When CoIrGe2 [Pmn21, #31] (-1% axial strain in the [010] direction) is calculated with DFT (r2SCAN), the N(E) within ~0.2 eV of E_F is 0.698 states/eV per atom, the strain energy is 0.715 meV/atom and the applied uniaxial stress (σ > 0 for tension) is -1.706 GPa. We ran optB86b-vdW on Y3PdNiCuAl3 [P-6] and found that its N(E) within ~0.2 eV of E_F is 0.772 states/eV per atom. When NbVC [Cmmm, #65] is calculated with hybrid DFT (HSE06), the N(E) within ~0.2 eV of E_F is 0.437 states/eV per atom. We ran DFT (r2SCAN) on SrMg4Sc [F-43m, #216] (+0.8% axial strain in the [110] direction) and found that its N(E) within ~0.2 eV of E_F is 0.744 states/eV per atom, its strain energy is 0.352 meV/atom and its applied uniaxial stress (σ > 0 for tension) is 0.474 GPa.